{"formula": "TmFeRh2", "sg": "Fm-3m", "xc": "DFT (r2SCAN)", "mass density [g/cc]": 11.22, "formation energy with respect to competing phases [meV atom⁻¹]": 116, "electronic DOS g(EF) [per eV per atom]": 0.66}
{"formula": "Mn2FeO3", "sg": "Ibam", "xc": "DFT (r2SCAN)", "mass density [g/cc]": 4.57, "formation energy with respect to competing phases [meV atom⁻¹]": 138, "E_coh [eV/atom]": 4.92}
{"formula": "WSi3", "sg": "Pmma", "xc": "DFT (r2SCAN)", "mass density [g/cc]": 7.14, "formation energy with respect to competing phases [meV atom⁻¹]": 100, "E_coh [eV/atom]": 5.63, "electronic DOS g(EF) [per eV per atom]": 0.26}
{"formula": "Ni4Pd11In", "sg": "I4/mmm", "xc": "DFT (r2SCAN)", "mass density [g/cc]": 11.11, "formation energy with respect to competing phases [meV atom⁻¹]": 19, "E_coh [eV/atom]": 4.26, "electronic DOS g(EF) [per eV per atom]": 0.81}
{"formula": "Sr3O2(SO4)", "sg": "P-1", "xc": "DFT (r2SCAN)", "mass density [g/cc]": 4.42, "formation energy with respect to competing phases [meV atom⁻¹]": 47, "E_coh [eV/atom]": 5.14}
{"formula": "Sm4EuNi3C", "sg": "Cmcm", "xc": "DFT (r2SCAN)", "mass density [g/cc]": 7.57, "formation energy with respect to competing phases [meV atom⁻¹]": 54, "electronic DOS g(EF) [per eV per atom]": 0.62}
{"formula": "Fe3C", "sg": "R-3c", "xc": "DFT (r2SCAN)", "mass density [g/cc]": 7.33, "formation energy with respect to competing phases [meV atom⁻¹]": 157, "E_coh [eV/atom]": 5.25, "electronic DOS g(EF) [per eV per atom]": 0.47, "lab value": "Fe3C (cementite, Pnma): density 7.66 g/cm³ (specific gravity, phase in cast iron)"}
{"formula": "Ti6W7S26", "sg": "Cm", "case": "no spin", "xc": "r2SCAN+rVV10", "mass density [g/cc]": 5.50, "E_coh [eV/atom]": 5.46, "electronic DOS g(EF) [per eV per atom]": 0.157}
{"formula": "Li2BaGe", "sg": "Pmmn", "xc": "DFT (r2SCAN)", "mass density [g/cc]": 3.70, "formation energy with respect to competing phases [meV atom⁻¹]": -23, "E_coh [eV/atom]": 2.74, "electronic DOS g(EF) [per eV per atom]": 0.08}
{"formula": "CaRuO3(O2)", "sg": "C2/m", "xc": "DFT (r2SCAN)", "mass density [g/cc]": 4.07, "formation energy with respect to competing phases [meV atom⁻¹]": 112, "E_coh [eV/atom]": 4.68}
{"formula": "AlVO2(BO3)", "sg": "P21/c", "xc": "r2SCAN+U", "mass density [g/cc]": 3.25, "formation energy with respect to competing phases [meV atom⁻¹]": 50}
{"formula": "BiNb2O7", "sg": "P63/mmc", "xc": "r2SCAN+rVV10", "mass density [g/cc]": 5.83, "formation energy with respect to competing phases [meV atom⁻¹]": 236, "E_coh [eV/atom]": 5.81, "electronic DOS g(EF) [per eV per atom]": 0.06}
{"formula": "Cu2ZnAs2", "sg": "Cmcm", "xc": "r2SCAN+rVV10", "mass density [g/cc]": 6.75, "formation energy with respect to competing phases [meV atom⁻¹]": 175, "E_coh [eV/atom]": 3.16, "electronic DOS g(EF) [per eV per atom]": 0.27}
{"formula": "Au3Ru2Mo3O15", "sg": "P3", "xc": "DFT (r2SCAN)", "mass density [g/cc]": 7.50, "E_coh [eV/atom]": 4.91}
{"formula": "Ba3IrO5", "sg": "Pnnm", "xc": "r2SCAN+rVV10", "mass density [g/cc]": 7.68, "formation energy with respect to competing phases [meV atom⁻¹]": -4, "E_coh [eV/atom]": 5.53, "electronic DOS g(EF) [per eV per atom]": 0.21}
{"formula": "Ba2TaMoO6", "sg": "Fm-3m", "xc": "DFT (r2SCAN)", "mass density [g/cc]": 7.80, "E_coh [eV/atom]": 6.46}
{"formula": "RhOCl", "sg": "P63mc", "xc": "DFT (r2SCAN)", "mass density [g/cc]": 5.58, "formation energy with respect to competing phases [meV atom⁻¹]": 283, "E_coh [eV/atom]": 3.80}
{"formula": "InZrSbO6", "sg": "P21", "xc": "r2SCAN+rVV10", "mass density [g/cc]": 6.54, "formation energy with respect to competing phases [meV atom⁻¹]": 21, "E_coh [eV/atom]": 5.61}
{"formula": "Mo2FeB2", "sg": "P4/mbm", "xc": "DFT (r2SCAN)", "mass density [g/cc]": 8.50, "formation energy with respect to competing phases [meV atom⁻¹]": -31, "E_coh [eV/atom]": 6.11, "electronic DOS g(EF) [per eV per atom]": 0.38, "lab value": "density 8.441 g/cm³"}
{"formula": "YCu2", "sg": "Imma", "case": "no spin", "xc": "DFT (r2SCAN)", "mass density [g/cc]": 6.77, "E_coh [eV/atom]": 4.22, "electronic DOS g(EF) [per eV per atom]": 0.601}
{"formula": "perovskite YGaO3", "sg": "Pnma", "xc": "DFT (r2SCAN)", "mass density [g/cc]": 6.25, "formation energy with respect to competing phases [meV atom⁻¹]": 31, "E_coh [eV/atom]": 6.10}
{"formula": "Fe2PdS4", "sg": "Cmmm", "xc": "r2SCAN+rVV10", "mass density [g/cc]": 4.74, "formation energy with respect to competing phases [meV atom⁻¹]": 98, "E_coh [eV/atom]": 4.23, "electronic DOS g(EF) [per eV per atom]": 0.28}
{"formula": "monoclinic N2O4", "xc": "rev-vdW-DF2", "mass density [g/cc]": 1.91, "formation energy with respect to competing phases [meV atom⁻¹]": -92, "lab value": "N2O4 (solid, Im-3): density 1.979 g/cm³ (78 K)"}
{"formula": "Ga5Ge2", "sg": "Aem2", "case": "no spin", "xc": "DFT (r2SCAN)", "mass density [g/cc]": 4.90, "E_coh [eV/atom]": 3.12}
{"formula": "Mn2Fe2Co", "sg": "R3m", "xc": "DFT (r2SCAN)", "mass density [g/cc]": 7.34, "formation energy with respect to competing phases [meV atom⁻¹]": 162, "E_coh [eV/atom]": 4.08, "electronic DOS g(EF) [per eV per atom]": 0.41}
{"formula": "MnAlSi2", "sg": "P42/mnm", "xc": "DFT (r2SCAN)", "mass density [g/cc]": 4.12, "formation energy with respect to competing phases [meV atom⁻¹]": 155, "E_coh [eV/atom]": 4.12}
{"formula": "Sc4As2S3", "sg": "C2", "xc": "r2SCAN+rVV10", "mass density [g/cc]": 3.76, "formation energy with respect to competing phases [meV atom⁻¹]": 19, "E_coh [eV/atom]": 5.51, "electronic DOS g(EF) [per eV per atom]": 0.06}
{"formula": "TiNiH3", "sg": "Cmcm", "xc": "DFT (r2SCAN)", "mass density [g/cc]": 5.35, "formation energy with respect to competing phases [meV atom⁻¹]": -11, "E_coh [eV/atom]": 3.62, "electronic DOS g(EF) [per eV per atom]": 0.32}
{"formula": "In2NbO5", "sg": "Pc", "xc": "DFT (r2SCAN)", "mass density [g/cc]": 5.91, "E_coh [eV/atom]": 5.39}
{"formula": "AlWO5", "sg": "Pc", "xc": "r2SCAN+rVV10", "mass density [g/cc]": 6.19, "formation energy with respect to competing phases [meV atom⁻¹]": 68, "E_coh [eV/atom]": 6.24}
{"formula": "ScNbO3", "sg": "R-3", "xc": "DFT (r2SCAN)", "mass density [g/cc]": 4.96, "formation energy with respect to competing phases [meV atom⁻¹]": 125, "E_coh [eV/atom]": 6.92}
{"formula": "InTaF3", "sg": "Cmcm", "xc": "DFT (r2SCAN)", "mass density [g/cc]": 6.45, "formation energy with respect to competing phases [meV atom⁻¹]": 244, "E_coh [eV/atom]": 4.86, "electronic DOS g(EF) [per eV per atom]": 0.13}